Computed values

HfO2(-111) (monoclinic, hydroxylated, 2.3 terminal OH nm⁻² + 2.3 bridging OH nm⁻²), surface O atom (bonded to 3 Hf, and to Ti of the adsorbate; 1.1 Å below the adsorbate-free surface's top heavy atom) beside the adsorbed product of the step O-H* + O-Ti(OiPr)3* → (O)2Ti(OiPr)2* + iPrOH (earlier: Ti(OiPr)4 binds at O-H and loses OiPr as iPrOH), coverage 0.76 per nm² by PBEsol ΔSCF on r²SCAN+rVV10 geometries (remark: its lab check passed, but had no case like this; the product may have lower forms) => O 1s BE (vs. E_vac of the adsorbate-free surface, one-point calibration to experiment) 535.30 eV, O 1s core-level shift with respect to the substrate line -0.04 eV
MgO(100) (clean surface), surface O atom (bonded to 4 Mg, and to C of the adsorbate; 0.3 Å above the adsorbate-free surface's top heavy atom) beside intact adsorbed hexafluorobutadiene, coverage 0.71 per nm² by r²SCAN ΔSCF on r²SCAN+rVV10 geometries (remark: its lab check passed, but had no case like this; at best metastable, as a reacted form is lower) => O 1s BE (vs. E_vac of the adsorbate-free surface, one-point calibration to experiment) 537.11 eV, O 1s core-level shift with respect to the substrate line 3.24 eV, O 1s initial-state shift vs. the substrate line 2.78 eV, O 1s XPS shift due to final-state effects, measured from the substrate's own peak 0.46 eV
ZrO2(-111) (monoclinic, clean surface), surface O atom (bonded to 2 Zr, and to S of the adsorbate; 0.2 Å above the adsorbate-free surface's top heavy atom) beside reacted SOCl2 (split into ClOS (on O and Zr) and Cl (on Zr)), coverage 0.75 per nm² by PBEsol ΔSCF on r²SCAN+rVV10 geometries (remark: its lab check passed, but had no case like this; other products may be lower) => O 1s BE (vs. E_vac of the adsorbate-free surface, one-point calibration to experiment) 537.75 eV, O 1s core-level shift with respect to the substrate line 2.41 eV
amorphous Al2O3 with 7.2 OH per nm², surface O atom (bonded to Al, and to N of the adsorbate; 0.5 Å below the adsorbate-free surface's top heavy atom) beside reacted atomic N (turned into NH (with H from the slab, on O)), coverage 0.90 per nm² by PBEsol ΔSCF on r²SCAN+rVV10 geometries (remark: its lab check passed, but had no case like this; one small patch, and a learned potential made the glass; the surface is metastable, as it has a lower form; other products may be lower) => O 1s BE (vs. E_vac of the adsorbate-free surface, one-point calibration to experiment) 537.88 eV, O 1s core-level shift with respect to the substrate line 1.84 eV
α-cristobalite SiO2(101) with 4.9 single silanols per nm², O atom (in C6H16O4V; bonded to C and V; accepting an H bond from O; one of 2 alike) of the adsorbed product of the step O-VO(OiPr)2* + H2O → O-V(OH)2(OiPr)2* (earlier: VO(OiPr)3 binds at O-H and loses OiPr as iPrOH), coverage 0.61 per nm² by HSE06 ΔSCF on r²SCAN+rVV10 geometries (remark: its lab check passed, but had no case like this; the product may have lower forms) => O 1s BE (vs. E_vac of the adsorbate-free surface, one-point calibration to experiment) 537.42 eV, O 1s core-level shift with respect to the substrate line -0.53 eV
AlN(0001) slab with a mixed top termination of 75% Al–OH and 25% Al–H2O, surface O atom (bonded to H and Al; accepting an H bond from O, donating an H bond to Cl; 0.1 Å below the adsorbate-free surface's top heavy atom) beside reacted SiH2Cl2 (split into ClH2Si (on O) and Cl (with no bond to the surface)), coverage 1.00 per nm² by PBEsol ΔSCF on r²SCAN+rVV10 geometries (remark: its lab check passed, but had no case like this; the slab has an unscreened polarization field; the surface is metastable, as it has a lower form; the slab's own field lowers the top's lines by roughly 0.55 eV against the substrate's; other products may be lower) => O 1s BE (vs. E_vac of the adsorbate-free surface, one-point calibration to experiment) 535.95 eV
La2O3(0001) (hexagonal phase, clean surface), surface O atom (bonded to 4 La; 1.1 Å below the adsorbate-free surface's top heavy atom) beside reacted SiH2I2 (split into H2ISi (on La and O) and I (on La)), coverage 0.83 per nm² by PBEsol ΔSCF on r²SCAN+rVV10 geometries (remark: its lab check passed, but had no case like this; other products may be lower; a little less sure, as it converged slowly) => O 1s BE (vs. E_vac of the adsorbate-free surface, one-point calibration to experiment) 533.13 eV
hydroxyl-terminated bixbyite In2O3(111) with 3.4 bridging OH groups per square nanometer, O atom (in CH3O; bonded to C, and to 2 In of the surface) of the adsorbed product of the step OH* + MeOH → OMe* + H2O, coverage 0.56 per nm² by PBEsol ΔSCF on r²SCAN+rVV10 geometries (remark: the product may have lower forms) => O 1s BE (vs. E_vac of the adsorbate-free surface, one-point calibration to experiment) 535.17 eV, O 1s core-level shift with respect to the substrate line 1.11 eV
pristine (10-10)-oriented slab of wurtzite-phase ZnO, surface O atom (bonded to H and 3 Zn; level with the adsorbate-free surface's top heavy atom) beside reacted HCl (split into Cl (on Zn) and H (on O)), coverage 0.75 per nm² by HSE06 ΔSCF on r²SCAN+rVV10 geometries (remark: its lab check passed, but had no case like this; other products may be lower) => O 1s BE (vs. E_vac of the adsorbate-free surface, one-point calibration to experiment) 537.54 eV, O 1s core-level shift with respect to the substrate line 2.17 eV